Computed values

At the r²SCAN level, L12 Au₃Cu (+2.4% [110]/[001] shear strain) (remark: doubtful: the k-mesh, or the interpolation on it, may be too coarse) shows a density of states within about 0.2 eV of the Fermi energy of 0.308 states/eV per atom and an average Fermi velocity of 9.100 10⁵ m/s.
At the OFR2 level, BaMg₃La₂ (P4/mmm, tetragonal) (-3% strain applied along the [110] axis) shows a density of states within about 0.2 eV of the Fermi energy of 0.946 states/eV per atom, a strain energy Es of 4.470 meV atom⁻¹ and an applied uniaxial stress (σ > 0 for tension) of -1.370 GPa.
According to r²SCAN, Ni₂In₂SnSb (P-4m2, tetragonal) (at the lattice parameters of Au₂In₂SnSb) has a density of states within about 0.2 eV of the Fermi energy of 0.561 states/eV per atom, a polarization-averaged intraband plasma energy of 4.080 eV, an intraband plasma frequency ωp (E ∥ ab) of 4.356 eV, a c-axis Drude plasma frequency of 3.462 eV, a direction-averaged resistivity scaling figure of merit (ρ0λ) of 17.92 10⁻¹⁶ Ω m² and a basal-plane ρλ of 16.10 10⁻¹⁶ Ω m².
At the optB86b-vdW level, 1T-VS₂ (+2.25% [11-20]/[0001] shear strain) shows a density of states within about 0.2 eV of the Fermi energy of 0.621 states/eV per atom, an average Fermi velocity of 2.897 10⁵ m/s, a DOS spin polarization near EF of 6.35 % and a largest atomic spin magnetic moment of 0.555 μ_B.
At the HISS level, CoSi (Immm, orthorhombic) (+2.25% [010]/[001] shear strain) shows a density of states within about 0.2 eV of the Fermi energy of 0.154 states/eV per atom, an average Fermi velocity of 6.123 10⁵ m/s, a strain energy Es of 2.725 meV atom⁻¹ and a shear stress τ of 3.552 GPa.
At the PBEsol level, Ta₅V (Cmmm, orthorhombic) (ε_biax = +1.5% in the (010) plane) shows a density of states within about 0.2 eV of the Fermi energy of 1.475 states/eV per atom, a strain energy Es of 5.985 meV atom⁻¹ and a mean in-plane stress (negative in compression) of 3.552 GPa.
At the PBEsol level, CaCo₃SnGe (P-6m2, hexagonal) (at the lattice parameters of CaRh₃SnGe) shows a density of states within about 0.2 eV of the Fermi energy of 1.227 states/eV per atom and a largest atomic spin magnetic moment of 0.219 μ_B.
At the r²SCAN+rVV10 level, WMoSn (I4/mmm, tetragonal) shows a density of states within about 0.2 eV of the Fermi energy of 0.283 states/eV per atom.
According to r²SCAN+rVV10, Mo₂RuCu (Fm-3m, cubic) has a density of states within about 0.2 eV of the Fermi energy of 1.260 states/eV per atom, an average Fermi velocity of 3.160 10⁵ m/s, a polarization-averaged intraband plasma energy of 5.636 eV and a direction-averaged resistivity scaling figure of merit (ρ0λ) of 6.460 10⁻¹⁶ Ω m².
At the revTPSS level, Hf₂Se (P6₃/mmc, hexagonal) shows a density of states within about 0.2 eV of the Fermi energy of 0.370 states/eV per atom.
According to r²SCAN, Mo₂RuNi (P4/mmm, tetragonal) has a density of states within about 0.2 eV of the Fermi energy of 0.587 states/eV per atom, an average Fermi velocity of 5.263 10⁵ m/s, a polarization-averaged intraband plasma energy of 6.463 eV, an intraband plasma frequency ωp (E ∥ ab) of 6.435 eV, a c-axis Drude plasma frequency of 6.518 eV and a direction-averaged resistivity scaling figure of merit (ρ0λ) of 7.457 10⁻¹⁶ Ω m².
According to optB86b-vdW, Pt₄Zn (I4/m, tetragonal) has a density of states within about 0.2 eV of the Fermi energy of 1.090 states/eV per atom.
According to r²SCAN+rVV10, K (Im-3m) has a density of states within about 0.2 eV of the Fermi energy of 0.700 states/eV per atom and an average Fermi velocity of 8.916 10⁵ m/s.
At the r²SCAN+SOC level, W₂Nb₂Si₃Ge (Pm, monoclinic) shows a density of states within about 0.2 eV of the Fermi energy of 0.431 states/eV per atom.
According to AM05, YZrCu2 (Fm-3m) has a density of states within about 0.2 eV of the Fermi energy of 1.371 states/eV per atom, an average Fermi velocity of 2.502 10⁵ m/s and a largest atomic spin magnetic moment of 0.000 μ_B.
According to r²SCAN, MoAl (P6₃/mmc, hexagonal) has a density of states within about 0.2 eV of the Fermi energy of 0.608 states/eV per atom and an average Fermi velocity of 6.211 10⁵ m/s.
According to r²SCAN, Ti₂AlN (R-3m, rhombohedral) has a density of states within about 0.2 eV of the Fermi energy of 0.436 states/eV per atom, an average Fermi velocity of 3.491 10⁵ m/s, a polarization-averaged intraband plasma energy of 3.762 eV, an intraband plasma frequency ωp (E ∥ ab) of 3.770 eV, a c-axis Drude plasma frequency of 3.744 eV and a direction-averaged resistivity scaling figure of merit (ρ0λ) of 14.92 10⁻¹⁶ Ω m².
At the mBEEF level, Zr2NiSi2 (P4/mbm) shows a density of states within about 0.2 eV of the Fermi energy of 0.435 states/eV per atom.
At the r²SCAN level, LaPdHgGa2 (I-4m2) shows a density of states within about 0.2 eV of the Fermi energy of 0.575 states/eV per atom.
At the r²SCAN+D3(BJ)-ATM level, Ti₃ZnC (P6₃/mmc, hexagonal) shows a density of states within about 0.2 eV of the Fermi energy of 0.729 states/eV per atom.
According to WC, Ba₃Mg₂ (P-3m1, trigonal) has a density of states within about 0.2 eV of the Fermi energy of 0.944 states/eV per atom.
According to r²SCAN, TiV₄W (F-43m, cubic) (ε_biax = +2% in the (001) plane) has a density of states within about 0.2 eV of the Fermi energy of 1.427 states/eV per atom, a strain energy Es of 5.781 meV atom⁻¹ and a mean in-plane stress (negative in compression) of 3.637 GPa.
At the WC level, CoNiSi₂ (Pmn2₁, orthorhombic) shows a density of states within about 0.2 eV of the Fermi energy of 0.329 states/eV per atom.
According to MS1, TiMo₂Pt (F-43m, cubic) has a density of states within about 0.2 eV of the Fermi energy of 1.336 states/eV per atom and an average Fermi velocity of 2.580 10⁵ m/s.